Calculated properties

rhombohedral KSr₃SbO₆ (R3̄c, #167) by HSE06 → calculated smallest direct gap 4.63 eV
α-germanium monotelluride (R3m, #160) by r²SCAN+rVV10 → calculated smallest direct gap 0.72 eV